DFT-r2SCAN predicts that WCuAl (P3112) has a volume of 14.2 Å³/atom.

DFT-PBEsol predicts that a (11-20)-oriented surface of KClF6 (R-3) (3.7 Å film) has an ionization energy of 8.22 eV.

DFT-r2SCAN predicts that PtSbSe (P2_13) (remark: doubtful: it includes the strain energy of another functional's geometry) has an energy of formation of -0.47 eV/atom.

DFT-PBEsol predicts that the (010) surface of FeAl (Imma) (8.0 Å film) has a work function of 4.80 eV.

PET-MAD-S 1.6 (machine-learned potential) gives sulfur incorporated on the selenium sublattice (site 2 of 2) in Y4InSe3 (I4/mmm) (1 in 15) a substitution energy of -0.31 eV.

DFT-HSE06 predicts that a (100)-oriented surface of AuPb3 (I-42m) (9.0 Å film) (remark: doubtful: it includes the strain energy of another functional's geometry) has a surface energy of 0.49 J/m2.

DFT-HSE06 predicts that GdPd2Ga2Si (Cmmm) has a longitudinal speed of sound in a polycrystal of 4.983 km/s, a transverse speed of sound in a polycrystal of 2.756 km/s and an elastic Debye temperature of 354.9 K.

BEEF-vdW predicts that a (010)-oriented surface of Zr2ZnAl (Amm2) (8.4 Å film) has a density of states within about 0.2 eV of the Fermi level of 1.223 states/eV per atom.

DFT-HSE06 predicts that a neutral interstitial nitrogen atom in CaCr2B6 (Immm) (27-atom cell, from the pure elements) (remark: doubtful: it includes the strain energy of another functional's geometry) has a defect formation energy of 2.84 eV.

BLYP gives a (100)-oriented surface of ScRhAu2 (I-4m2) (4.0 Å film) (remark: doubtful) a density of states within about 0.2 eV of the Fermi level of 0.442 states/eV per atom.

DFT-HSE06 gives Li2Ag2TiS4 (I-42m) a calculated widest gap near the Fermi level of 2.488 eV and a calculated gap between filled and empty levels of 2.488 eV.

DFT-HSE06 predicts that a (100)-oriented surface of La4Ag3Sn (I4/mmm) (8.1 Å film) has a calculated band gap of 0.00 eV.